{"compound": "Ti21.7Ta9.1Pb1.6O67.6 glass", "method": "r²SCAN+rVV10", "remark": "a learned potential made the glass", "harmonic specific heat at 100 K [J/g·K]": 0.175, "harmonic specific heat at 150 K [J/g·K]": 0.271, "harmonic specific heat at 200 K [J/g·K]": 0.347, "harmonic specific heat at 250 K [J/g·K]": 0.405, "harmonic specific heat at 300 K [J/g·K]": 0.448, "harmonic specific heat at 400 K [J/g·K]": 0.504}
{"compound": "amorphous Ge29As12Te59", "method": "r²SCAN+rVV10", "remark": "a learned potential made the glass", "harmonic specific heat at 500 K [J/g·K]": 0.234, "harmonic specific heat at 600 K [J/g·K]": 0.235}
{"compound": "germanium-antimony-selenium glass (15 at.% Ge, 34 at.% Sb and 51 at.% Se)", "method": "r²SCAN+rVV10", "remark": "a learned potential made the glass", "harmonic specific heat at 500 K [J/g·K]": 0.266, "harmonic specific heat at 600 K [J/g·K]": 0.267}
{"compound": "amorphous Zn42Ga29Ge29 oxide", "method": "r²SCAN+rVV10", "remark": "a learned potential made the glass", "harmonic specific heat at 100 K [J/g·K]": 0.220, "harmonic specific heat at 150 K [J/g·K]": 0.319, "harmonic specific heat at 200 K [J/g·K]": 0.395, "harmonic specific heat at 250 K [J/g·K]": 0.452, "harmonic specific heat at 300 K [J/g·K]": 0.496, "harmonic specific heat at 400 K [J/g·K]": 0.553}
{"compound": "amorphous Ge23Te40Se37", "method": "r²SCAN+rVV10", "remark": "a learned potential made the glass", "harmonic specific heat at 100 K [J/g·K]": 0.190, "harmonic specific heat at 150 K [J/g·K]": 0.220, "harmonic specific heat at 200 K [J/g·K]": 0.234, "harmonic specific heat at 250 K [J/g·K]": 0.242, "harmonic specific heat at 300 K [J/g·K]": 0.246, "harmonic specific heat at 400 K [J/g·K]": 0.251}
{"compound": "glassy cobalt-iron-niobium-tantalum (60 at.% Co, 21 at.% Fe, 12 at.% Nb and 7 at.% Ta)", "method": "r2SCAN", "remark": "a learned potential made the glass", "harmonic specific heat at 100 K [J/g·K]": 0.206, "harmonic specific heat at 150 K [J/g·K]": 0.270, "harmonic specific heat at 200 K [J/g·K]": 0.301, "harmonic specific heat at 250 K [J/g·K]": 0.318, "harmonic specific heat at 300 K [J/g·K]": 0.328, "harmonic specific heat at 400 K [J/g·K]": 0.338}
{"compound": "amorphous Si59Ca18P17Al6 oxide", "method": "r²SCAN+rVV10", "remark": "a learned potential made the glass", "harmonic specific heat at 500 K [J/g·K]": 0.942, "harmonic specific heat at 600 K [J/g·K]": 1.00}
{"compound": "BN:H glass (68 at.% B, 5 at.% N and 27 at.% H, ρ = 1.881 g/cm³)", "method": "r²SCAN+rVV10", "remark": "a learned potential made the glass; the alloy has partly unmixed", "harmonic specific heat at 500 K [J/g·K]": 1.92, "harmonic specific heat at 600 K [J/g·K]": 2.13}
{"compound": "amorphous Si44C26H24O6 at 2.116 g/cm³", "method": "r²SCAN+rVV10", "remark": "a learned potential made the glass", "harmonic specific heat at 100 K [J/g·K]": 0.231, "harmonic specific heat at 150 K [J/g·K]": 0.406, "harmonic specific heat at 200 K [J/g·K]": 0.568, "harmonic specific heat at 250 K [J/g·K]": 0.709, "harmonic specific heat at 300 K [J/g·K]": 0.827, "harmonic specific heat at 400 K [J/g·K]": 1.00}
{"compound": "amorphous Si53Zr21La14P12 oxide", "method": "r²SCAN+rVV10", "remark": "a learned potential made the glass", "harmonic specific heat at 500 K [J/g·K]": 0.688, "harmonic specific heat at 600 K [J/g·K]": 0.726}
{"compound": "amorphous Hf58Cu42", "method": "r2SCAN", "remark": "a learned potential made the glass", "harmonic specific heat at 100 K [J/g·K]": 0.144, "harmonic specific heat at 150 K [J/g·K]": 0.167, "harmonic specific heat at 200 K [J/g·K]": 0.177, "harmonic specific heat at 250 K [J/g·K]": 0.182, "harmonic specific heat at 300 K [J/g·K]": 0.185, "harmonic specific heat at 400 K [J/g·K]": 0.188}
{"compound": "Si22.4Y8.9Al4.3O64.5 glass", "method": "r²SCAN+rVV10", "remark": "a learned potential made the glass", "harmonic specific heat at 100 K [J/g·K]": 0.238, "harmonic specific heat at 150 K [J/g·K]": 0.366, "harmonic specific heat at 200 K [J/g·K]": 0.470, "harmonic specific heat at 250 K [J/g·K]": 0.554, "harmonic specific heat at 300 K [J/g·K]": 0.623, "harmonic specific heat at 400 K [J/g·K]": 0.725}
{"compound": "Zn25.9Sn10.7Mg8O55.4 glass", "method": "r²SCAN+rVV10", "remark": "a learned potential made the glass", "harmonic specific heat at 500 K [J/g·K]": 0.558, "harmonic specific heat at 600 K [J/g·K]": 0.575}
{"compound": "gallium-arsenic-tellurium glass (30 at.% Ga, 6 at.% As and 64 at.% Te)", "method": "r²SCAN+rVV10", "remark": "a learned potential made the glass", "harmonic specific heat at 100 K [J/g·K]": 0.180, "harmonic specific heat at 150 K [J/g·K]": 0.205, "harmonic specific heat at 200 K [J/g·K]": 0.216, "harmonic specific heat at 250 K [J/g·K]": 0.222, "harmonic specific heat at 300 K [J/g·K]": 0.225, "harmonic specific heat at 400 K [J/g·K]": 0.229}
{"compound": "amorphous Si79B13Mg8 oxynitride with 59% N", "method": "r²SCAN+rVV10", "remark": "a learned potential made the glass", "harmonic specific heat at 100 K [J/g·K]": 0.203, "harmonic specific heat at 150 K [J/g·K]": 0.359, "harmonic specific heat at 200 K [J/g·K]": 0.501, "harmonic specific heat at 250 K [J/g·K]": 0.625, "harmonic specific heat at 300 K [J/g·K]": 0.730, "harmonic specific heat at 400 K [J/g·K]": 0.889}
{"compound": "glassy iron-silicon-boron (67 at.% Fe, 9 at.% Si and 24 at.% B)", "method": "r2SCAN", "remark": "a learned potential made the glass", "harmonic specific heat at 500 K [J/g·K]": 0.546, "harmonic specific heat at 600 K [J/g·K]": 0.557}
{"compound": "Hf19.6La11.1Sc7.7O49.9N11.7 glass", "method": "r²SCAN+rVV10", "remark": "a learned potential made the glass", "harmonic specific heat at 500 K [J/g·K]": 0.356, "harmonic specific heat at 600 K [J/g·K]": 0.366}
{"compound": "germanium-antimony-tellurium-sulfur glass (33 at.% Ge, 26 at.% Sb, 30 at.% Te and 11 at.% S)", "method": "r²SCAN+rVV10", "remark": "a learned potential made the glass", "harmonic specific heat at 100 K [J/g·K]": 0.191, "harmonic specific heat at 150 K [J/g·K]": 0.221, "harmonic specific heat at 200 K [J/g·K]": 0.234, "harmonic specific heat at 250 K [J/g·K]": 0.241, "harmonic specific heat at 300 K [J/g·K]": 0.246, "harmonic specific heat at 400 K [J/g·K]": 0.250}
{"compound": "amorphous Si58P16Ti15B11 oxide", "method": "r²SCAN+rVV10", "remark": "a learned potential made the glass; the cells have voids", "harmonic specific heat at 100 K [J/g·K]": 0.272, "harmonic specific heat at 150 K [J/g·K]": 0.418, "harmonic specific heat at 200 K [J/g·K]": 0.540, "harmonic specific heat at 250 K [J/g·K]": 0.642, "harmonic specific heat at 300 K [J/g·K]": 0.729, "harmonic specific heat at 400 K [J/g·K]": 0.861}
{"compound": "In28.7Ga4.8Sn3.6Zn2.8O60.2 glass", "method": "r²SCAN+rVV10", "remark": "a learned potential made the glass", "harmonic specific heat at 100 K [J/g·K]": 0.172, "harmonic specific heat at 150 K [J/g·K]": 0.248, "harmonic specific heat at 200 K [J/g·K]": 0.306, "harmonic specific heat at 250 K [J/g·K]": 0.348, "harmonic specific heat at 300 K [J/g·K]": 0.378, "harmonic specific heat at 400 K [J/g·K]": 0.415}
{"compound": "Si:H glass (95 at.% Si and 5 at.% H, ρ = 2.381 g/cm³)", "method": "r²SCAN+rVV10", "remark": "a learned potential made the glass", "harmonic specific heat at 500 K [J/g·K]": 0.842, "harmonic specific heat at 600 K [J/g·K]": 0.866}
{"compound": "arsenic-antimony-tellurium-selenium glass (13 at.% As, 10 at.% Sb, 53 at.% Te and 24 at.% Se)", "method": "r²SCAN+rVV10", "remark": "a learned potential made the glass", "harmonic specific heat at 500 K [J/g·K]": 0.227, "harmonic specific heat at 600 K [J/g·K]": 0.228}
{"compound": "germanium-arsenic-tellurium-selenium glass (18 at.% Ge, 39 at.% As, 28 at.% Te and 15 at.% Se)", "method": "r²SCAN+rVV10", "remark": "a learned potential made the glass", "harmonic specific heat at 500 K [J/g·K]": 0.273, "harmonic specific heat at 600 K [J/g·K]": 0.274}
{"compound": "Al25.6Si12O62.4 glass", "method": "r²SCAN+rVV10", "remark": "a learned potential made the glass", "harmonic specific heat at 500 K [J/g·K]": 1.00, "harmonic specific heat at 600 K [J/g·K]": 1.06}